Calculations on a full inhibitor layer of (dimethylamino)dimethyl(octyl)silane (bound by SiMe2(nOct)(NMe2) → SiC12H28N* + ½ H2) on clean TiN(100) surface (1.78 nm² slab cell, inhibitor loading 1.1 molecules/nm²) with optB88-vdW//r2SCAN+rVV10 (remark: r2SCAN+rVV10 missed its lab check on layers' densities and losses; this layer may not form) yield a mean ΔE_r per molecule of -1.40 eV.